rVV10 run on Al4RhRu3 in P4/mmm, P4/mmm order with 33% unlike pairs finished: energy relative to the Im-3m order = -3.042 meV/atom
PET-OMAD-S (machine-learned potential) run on Au4CsRb3 in P4/mmm, P4/mmm order with 33% unlike pairs finished: energy relative to the Im-3m order = -1.299 meV/atom